* AgAlY (P6₃/mmc): PBEsol (remark: doubtful: the average over energy may be far from the value at the Fermi level itself, and can even change the other way) DOS near EF (about ±0.2 eV) 0.657 states/eV per atom